DFT results

| crystal | space group | case | method | remark | result | experimental value |
|---|---|---|---|---|---|---|
| WCo₂Al intermetallic | P4/mmm | (110) surface, t_film = 5.7 Å | LDA | doubtful: it includes the strain energy of another functional's geometry | E_surf 3.16 J/m^2 | - |
| SrS₂O₆ (strontium dithionate) | - | 2D form | PBEsol | - | electron affinity χ 2.20 eV | - |
| thortveitite-type scandium disilicate | - | Ti_Si, 1 in every 8 substituted | SevenNet-0 (machine-learned potential) | - | ΔE_sub -0.48 eV | - |
| LaTiO₃ (lanthanum titanium trioxide) | C2/m | (001) surface, t_film = 17.5 Å | HSE06 | doubtful: the gap is so narrow that the bands may be crossed or inverted | computed band gap 0.12 eV | bulk LaTiO3 (orthorhombic perovskite, Pbnm, Pnma): band gap = 0.2 eV |
| TiZrSi₂Te₂ | P4mm | - | HSE06 | doubtful: it relaxed to a cell whose proportions differ from the given one's by over 8% | average DOS within approximately ±0.4 eV of the Fermi level 0.213 states/eV per atom | - |
| MoGaO4 | I41/a | - | PBEsol | doubtful: two programs disagree under PBEsol | maximum atom-resolved spin moment 0.869 μB | - |
| Zr₂CSi(100) slab | Pmn2₁ | t_film = 6.4 Å | r2SCAN | - | E_vac − EF 3.15 eV | - |
| Y₃Ag₂Al₇ intermetallic | C2/m | Ga_Al (6-fold site), 1 in every 21 substituted | LDA | - | average DOS within approximately ±0.4 eV of the Fermi level 0.369 states/eV per atom | - |
| strontium palladium antimonide SrPdSb | I4₁md | (100) surface, t_film = 4.5 Å | r2SCAN | doubtful | average DOS within approximately ±0.2 eV of the Fermi level 0.509 states/eV per atom | - |
| YPdGa₂ intermetallic | Cmcm | neutral Pd_Y, 32-atom simulation cell, with respect to the elemental phases | PBEsol | - | formation energy 2.21 eV | - |
| iron aluminum gallium boride Fe₆AlGaB | P6̄ | - | MS-B86bl | - | average DOS within approximately ±0.4 eV of the Fermi level 0.591 states/eV per atom; degree of spin polarisation around EF -41.10 %; maximum atom-resolved spin moment 2.425 μB | - |
| Pt₂SeS | P4/mmm | - | RPA@r2SCAN | - | ΔH_mix relative to PtS (Fm3̄m) and PtSe (Fm3̄m) 11.21 meV atom⁻¹ | - |
| Fe₂Pd₃Ni intermetallic | C2/m | - | r2SCAN | - | lowest optical-branch frequency at the BZ center (negative for an imaginary mode) 98.43 cm⁻¹ | - |
| MgScPt intermetallic | Pnma | (001) surface, t_film = 8.3 Å | HISS | - | E_vac − EF 3.36 eV | - |
| AgAlO₂ (silver aluminum oxide) | Pna2₁ | Pb_Ag, 1 in every 8 substituted | LDA | doubtful: it includes the strain energy of another functional's geometry | ΔE_sub -0.51 eV | - |
| SrAuZn2Sn | I4mm | neutral Au vacancy, 25-atom cell | r2SCAN | - | average DOS within approximately ±0.4 eV of the Fermi level 0.354 states/eV per atom | - |
| Pt6Ge3Si | Amm2 | (010) surface, 5.2 Å film | HSE03 | - | computed band gap 0.00 eV | - |
| Cd3ZnSn2O8 | Imm2 | neutral Zn-on-Cd antisite (4-fold site), 28-atom cell, from the pure elements | PBEsol | - | formation energy -0.48 eV | - |
| Pb3SnTe4 | R-3m | Sb substituting for Te (next to 3 Pb and 3 Sn), 1 in 16 | LDA | doubtful: it includes the strain energy of another functional's geometry | ΔE_sub 0.99 eV | - |
| potassium yttrium manganese oxide KY₂MnO₅ | Immm | - | HISS | doubtful | computed band gap 2.13 eV | - |
| Sr4Nb3O10 | I4/mmm | Y substituting for Sr (9-fold site), 1 in 8 | r2SCAN+SOC | - | average DOS within approximately ±0.4 eV of the Fermi level 0.282 states/eV per atom | - |
| luzonite Cu₃AsS₄ | - | Pb_As, 1 in every 4 substituted | PBEsol | - | average DOS within approximately ±0.4 eV of the Fermi level 0.360 states/eV per atom | - |
| yttrium palladium boride Y₂Pd₆B | R3̄m | (0001) surface, t_film = 13.9 Å | r2SCAN | - | average DOS within approximately ±0.2 eV of the Fermi level 0.458 states/eV per atom | - |
| indium gallium aluminum antimonide In₃GaAl₂Sb₆ | P2 | neutral V_In (site 1 of 2), 24-atom host supercell | HSE06 | - | computed largest spacing between adjacent energy levels near the Fermi level 0.509 eV; computed occupied-unoccupied gap 0.000 eV | - |
| Sn₃Si₂CGe₄ | C2 | - | r2SCAN | doubtful | conduction-band effective mass 0.24 mₑ | - |
| WMoAl₂ intermetallic | P4mm | (110) surface, t_film = 11.4 Å | PBEsol | - | average DOS within approximately ±0.2 eV of the Fermi level 0.449 states/eV per atom | - |
| Y₃AsTe₂ | P3̄m1 | neutral V_As, 54-atom host supercell | PBEsol | - | average DOS within approximately ±0.4 eV of the Fermi level 0.483 states/eV per atom | - |
| GaI2 | Cm | - | LAK | - | computed largest spacing between adjacent energy levels near the Fermi level 2.687 eV; computed occupied-unoccupied gap 2.687 eV | - |
| Lu6IrO12 | R-3 | - | HISS | doubtful | conduction-band effective mass 2.18 mₑ | - |
| Pd4AuZn5 | P4/mmm | - | HSE12s | - | computed band gap 0.00 eV | - |
| Ge3S2I2 | C2/m | sheet, 1 layer | HISS+SOC | doubtful | directionally averaged hole effective mass (harmonic mean) 0.326 mₑ | - |
| Bi₂ScS₄Cl(010) slab | C2/m | t_film = 3.9 Å | vdW-DF-cx | - | electron affinity χ 4.15 eV | - |